Calculated properties

Tersoff (force field) predicts that ordered Ge0.25Si0.75 (R3m) (-1.2% uniaxial strain along [0001]) has a volume per atom of 20.5 Å^3/atom. MACE-MPA-0 (machine-learned potential) predicts that ZnBi2O6 (Pmn21) has a volume per atom of 14.1 Å^3/atom.